Calculated properties

r²SCAN run on CrMn2SbN in P4/mmm finished: ε″ (interband, 0.5 eV) = 41, ε″ (interband, 0.75 eV) = 21, ε″ (interband, 1 eV) = 22, ε″ (interband, 1.25 eV) = 20, ε″ (interband, 1.5 eV) = 19, ε″ (interband, 2 eV) = 24
r²SCAN run on Y2Sn in P-62m finished: DOS at EF = 0.35 per eV per atom
r²SCAN run on LaZn4Ga2 in Cmmm finished: EFG Vzz (La) = 4.68 ×10²¹ V/m², electric field gradient asymmetry η at the lanthanum nucleus = 0.04, La quadrupolar coupling magnitude = 23.3 MHz, La NQR frequency ν_NQR (highest line) = 5.00 MHz, EFG Vzz (Ga) = 4.02 ×10²¹ V/m², electric field gradient asymmetry η at the gallium nucleus = 0.20
r²SCAN run on orthorhombic Ag2Au3Ge in Cmmm, orthorhombic finished: σ_abs/V for a small spherical nanoparticle in water at λ = 400–700 nm = 19 μm²/μm³, σ_abs/V for a small spherical nanoparticle in water at λ = 700–1350 nm = 3.0 μm²/μm³
r²SCAN run on tetragonal Ca2Rh4Ge3Sb in P-4m2, tetragonal finished: Ca 3d PDOS at EF (states/eV/Ca atom) = 0.35, Rh 4d PDOS at EF (states/eV/Rh atom) = 0.46, Ge 4s PDOS at EF (states/eV/Ge atom) = 0.051, Ge 4p PDOS at EF (states/eV/Ge atom) = 0.37, Sb 5s PDOS at EF (states/eV/Sb atom) = 0.037, Sb 5p PDOS at EF (states/eV/Sb atom) = 0.43
r²SCAN run on tetragonal Sc3In2Al in P4/mmm, tetragonal finished: n(Sc 3d) per atom summed over filled states = 1.9, band center ε_3d − EF of occupied Sc states = -1.51 eV, n(In 5s) per atom summed over filled states = 1.1, band center ε_5s − EF of occupied In states = -5.95 eV, n(In 5p) per atom summed over filled states = 2.4, band center ε_5p − EF of occupied In states = -2.60 eV
r²SCAN run on KCu2H3S2O10 in C2/m finished: second-order elastic constant C11 = 141 GPa, second-order elastic constant C12 = 38.9 GPa, second-order elastic constant C13 = 36.6 GPa, second-order elastic constant C22 = 85.5 GPa, second-order elastic constant C23 = 36.2 GPa, second-order elastic constant C33 = 71.2 GPa
r2SCAN+rVV10 run on triclinic C10H24AlNO in P-1, triclinic finished: hull distance = 199 meV/atom, atomisation energy per atom = 4.11 eV/atom, theoretical density = 1.14 g/cm³
HSE run on monoclinic molybdenum oxide trifluoride (MoOF3) in Cm, monoclinic finished: calculated min. direct gap = 1.70 eV
r2SCAN with spin–orbit coupling run on C4H8AgBF4S2 in P-1 finished: VB spin splitting = 0.00 meV, coefficient α of the SOC-induced valence-band spin splitting = 0.00 eV Å, spin splitting ΔCB = 0.00 meV, linear spin-splitting coefficient of the conduction band = 0.00 eV Å
HSE run on monoclinic NaIn2PaBr8 in P2/m, monoclinic finished: calculated min. direct gap = 1.33 eV, calculated SOC-corrected band gap = 1.13 eV, calculated minimum vertical band gap in the presence of SOC = 1.13 eV
r2SCAN+rVV10 run on hexagonal Ac2Rh2I in P-6m2, hexagonal finished: mean atoms-in-molecules (AIM) basin volume for Ac = 28.7 Å³, mean atoms-in-molecules (AIM) basin volume for Rh = 23.9 Å³, mean atoms-in-molecules (AIM) basin volume for I = 47.2 Å³
r²SCAN run on tetragonal Mg2ZnIn8 in P4/mmm, tetragonal finished: ε″ (interband, 3 eV) = 4.9, ε″ (interband, 5 eV) = 1.1
HSE run on triclinic Ga2O(PO4) in P-1, triclinic finished: calculated min. direct gap = 5.38 eV, calculated SOC-corrected band gap = 5.21 eV
r2SCAN+rVV10 run on Cs2Hg2Te2S in C2/m finished: b-axis hole effective mass = 0.28 m_0, effective mass of holes at 10° to the ab-plane normal = 2.0 m_0, valence-band hole effective mass at an angle of 10° to a = 2.5 m_0
r²SCAN run on cubic Y12Co6Pd in Im-3, cubic (remark: metallic, and in good metals electrons carry most of the heat) finished: Pugh ratio (K/G) = 2.65, speed of sound (longitudinal) = 3.72 km s⁻¹, shear sound velocity = 1.87 km s⁻¹, average sound velocity = 2.09 km s⁻¹, Debye temp. = 217 K, glass limit of κ_lat = 0.51 W/(m K)
r2SCAN+rVV10 run on orthorhombic AuSb in Cmcm, orthorhombic finished: n(Au 5d) per atom summed over filled states = 9.6, band center ε_5d − EF of occupied Au states = -4.99 eV, n(Sb 5s) per atom summed over filled states = 1.9, band center ε_5s − EF of occupied Sb states = -9.20 eV, n(Sb 5p) per atom summed over filled states = 3.3, band center ε_5p − EF of occupied Sb states = -3.31 eV
HSE run on monoclinic Ag2MoO2F4 in C2/m, monoclinic finished: calculated band gap Eg = 2.3 eV
HSE run on monoclinic Na3Mn2PuO6 in C2/m, monoclinic finished: calculated min. direct gap = 1.95 eV
r2SCAN+rVV10 run on KGdMnSe3 in Cmcm finished: VB1–VB2 splitting in the spin channel of the VBM = 0.00 eV
HSE run on hexagonal SrPtO3 in P6_3mc, hexagonal finished: calculated min. direct gap = 3.80 eV, calculated SOC-corrected band gap = 3.53 eV, calculated minimum vertical band gap in the presence of SOC = 3.65 eV
r²SCAN run on orthorhombic HfCr6Ga6 in Imm2, orthorhombic finished: DOS at EF = 0.44 per eV per atom
r2SCAN+U run on cubic Ba2BiNiO6 in Fm-3m, cubic finished: N(EF) with SOC = 0.18 per eV per atom
r²SCAN run on tetragonal YSc2Ga4 in I4/mmm, tetragonal finished: atomic volume = 20 Å^3/atom